Computed values

When a single Cu adatom on Al(111) is calculated with transition-state theory on RPBE with r²SCAN+rVV10's prefactor (remark: the same calculation in r2SCAN+rVV10 missed its lab check on barriers; the prefactor is assumed, and may be tenfold off), the atomic exchange rate per path, adatom with surface atom, at 25 °C is 31000 s⁻¹, the atomic exchange rate per path, adatom with surface atom, at 100 °C is 1.2e+06 s⁻¹, the atomic exchange rate per path, adatom with surface atom, at 250 °C is 7.9e+07 s⁻¹ and the atomic exchange rate per path, adatom with surface atom, at 400 °C is 8e+08 s⁻¹.